Simulation summary

## zircon-type VScO4 (I4_1/amd)
r2SCAN+U results
E_form: -3.07 eV per atom

## AlB2-type CaB2
isotropic Eliashberg theory in PBEsol results
superconducting critical temperature T_c from the isotropic Eliashberg equations: 16.9 K

## BeTi2B3 (P6/mmm)
r²SCAN results
theoretical energy gap: 0.00 eV

## FeMgH3 (Pm-3m)
r²SCAN results
net spin moment: 0.20 μB per atom

## Pd2Co (Immm)
r²SCAN results
bulk elastic modulus: 174 GPa

## Al3MgGeN5 (Pmn2_1)
r²SCAN results
theoretical energy gap: 4.15 eV

## Cs4B6Bi5Sb6 (F23)
r²SCAN results
ε_∞ (polaron model input): 6.86

## Ba7Cd2Zn4Hf4O21 (Cm)
r²SCAN results
net spin moment: 0.00 μB per atom

## Ti2FeLiO6 (R3)
r2SCAN+U results
mass density: 4.20 g cm⁻³
energy relative to competing phases: 27 meV per atom

## NbAl3Li4O8 (P6_3/mmc)
r2SCAN, with a core hole results
average O 1s binding energy (core-hole method): 530.87 eV
range of O 1s core-level binding energies across sites: 0.47 eV

## ScMg3Al5C6 (P31m)
r2SCANh results
theoretical energy gap: 2.57 eV

## NiTiSb2(01-12) surface (P-3m1), spin-paired calculation
GGA-PBEsol results
electron work function: 4.64 eV

## normal spinel Ga2MgO4, temperature: 300
HSE results
largest principal value of the lattice thermal conductivity tensor at 300 K (HSE06, phonon BTE): 22.27 W/m·K
κ_L,avg (300 K, isotopically pure, BTE, HSE06): 22.50 W/m·K
relative weight of the four-phonon channel in the scattering of phonons that carry heat, from HSE06-based Boltzmann transport at 300 K: 3.6 %
Λ at κ_cum/κ_L = 0.5 (HSE06 phonon BTE, 300 K): 148.6 nm
lattice thermal conductivity along the a axis at 300 K from the Boltzmann transport equation with HSE06: 22.27 W/m·K
κ_lat along the b axis at 300 K from the phonon Boltzmann equation in HSE06: 22.27 W/m·K
expt.: thermal conductivity 16.26 W/(m K) (spinel, single crystal, 298 K)

## Cd3Li2GeTe3Se2S(1 1 0) surface (Cm)
r2SCAN+rVV10 results
surface energy γ: 0.30 J m⁻²

## NaBiSnB12C7N12H16 (P1)
HSE results
theoretical minimum vertical gap between the valence and conduction bands: 0.93 eV

## CeBi6O12 (P1)
r2SCANh results
net spin moment: 0.00 μB per atom

## NiLaBC (P4/nmm)
r²SCAN results
net spin moment: 0.00 μB per atom

## ZnSnTeO6 (P42nm), temperature: 300
Boltzmann equation in PET-MAD, on a structure that the potential relaxed and DFT didn't results
orientationally averaged κ_ph at T = 300 K from the BTE with MLIP force constants: 14.01 W/m·K
lattice thermal conductivity along the most conductive direction at 300 K from the Boltzmann transport equation with a machine-learned potential: 14.21 W/m·K
MLIP-BTE phonon thermal conductivity at 300 K, minimised over all directions: 13.62 W/m·K
κ_L,max/κ_L,min at 300 K (MLIP, BTE): 1.04
Tr(κ_L)/3 of the isotope-pure crystal at 300 K from the phonon Boltzmann equation with an ML interatomic potential: 14.39 W/m·K
phonon ⟨Γ/ω⟩ at 300 K (MLIP, BTE): 1.27 %

## Y3Zn2Al2Si4 (P63/mmc)
Meep, on r2SCAN results
365 nm extinction ratio as a wire-grid polarizer: 34.8 dB
transmittance of the wire-grid polariser at a wavelength of 365 nm: 64 %

## Os3Mo (Pmm2)
r²SCAN results
mass density: 19.25 g cm⁻³
E_coh: 7.51 eV per atom
total DOS at the Fermi energy: 0.731 per eV per atom

## GaGe8As (Imm2)
r²SCAN results
E_form: -0.06 eV per atom

## ZrTl2Se3 (P2_1/m)
r²SCAN results
theoretical energy gap: 0.72 eV

## NO2BiF6 (Cmmm)
HSE results
theoretical minimum vertical gap between the valence and conduction bands: 5.15 eV

## WTaB2 (I-4m2)
phonons alone in r2SCAN, at 300 K results
electronic mean free path ℓ at T = 300 K calculated with r²SCAN: 8.5 nm

## Li3Zr4Ni4In3Sn (R3m), temperature: 300, bands: hse06, carriers: electrons, doping: 19
strained cells' levels (r2SCAN, without spin-orbit coupling) results
CBM deformation potential E_def: 0.1 eV

## SrNa4Sb2 (R-3m)
HSE06+D3 results
net spin moment: 0.00 μB per atom

## KNaSnSi3As6 (P-1)
HSE results
theoretical energy gap: 1.30 eV

## WB2S4 (P-3m1), temperature: 300
r2SCAN+rVV10 results
isotope-pure κ_ph at T = 300 K, averaged over directions (BTE, r2SCAN): 163.28 W/m·K
four-phonon contribution to the total scattering rate of heat-carrying phonons at 300 K (BTE, r2SCAN): 4.0 %
phonon mean free path at 50% cumulative lattice thermal conductivity at 300 K (BTE, r2SCAN): 306.2 nm

## SnScSe3 (P-31m)
r2SCAN+rVV10 results
volume per atom: 27.0 A^3/atom

## AlAg11Ca (C2/m)
phonons alone in r2SCAN, at 300 K results
electron MFP at 300 K: 14.6 nm

## CrO2 (Pbcn)
r2SCAN+rVV10 results
E_form: -2.21 eV per atom
expt.: CrO2 (P42/mnm): formation enthalpy -598 kJ/mol (298 K)

## Mn3LiTe4 (Pm-3m)
r²SCAN results
G: 29 GPa
modulus of elasticity in tension: 74 GPa